MoZr2CN2 (#139) by r2SCAN => bulk modulus B_0 271 GPa
Re5In3Rb2O20 (#15) by r2SCAN => bulk modulus B_0 19 GPa
GaSe2 (#2) by r²SCAN+D4 => bulk modulus B_0 22 GPa
TiLaSbO6 (#13) by r2SCAN => bulk modulus B_0 141 GPa
KTi2OTe2 (P4/mmm) by r²SCAN+rVV10 => bulk modulus B_0 49 GPa
Rb2GeCl4 (#62) by r²SCAN+rVV10 => bulk modulus B_0 17 GPa
Ti2Ge2F15 (#143) by r²SCAN+U+rVV10 => bulk modulus B_0 8 GPa
TcIn14MnO24 (#2) by r2SCAN => bulk modulus B_0 167 GPa
mohite (SnCu2S3) by r²SCAN+rVV10 => bulk modulus B_0 78 GPa
TlTiS4 (P21/c) by r²SCAN+rVV10 => bulk modulus B_0 26 GPa
Ta6Zn3AcBa8O27 (#162) by r2SCAN => bulk modulus B_0 156 GPa
In4Sb3P (Pmm2) by r²SCAN+rVV10 => bulk modulus B_0 50 GPa
Ru3Ta2Ca (#123) by r2SCAN => bulk modulus B_0 152 GPa
Pd7Ni5 (#12) by r2SCAN => bulk modulus B_0 178 GPa
Zn3Hf3N (#227) by r²SCAN+rVV10 => bulk modulus B_0 155 GPa
Zn2InAsTe2 (Imm2) by r²SCAN+rVV10 => bulk modulus B_0 54 GPa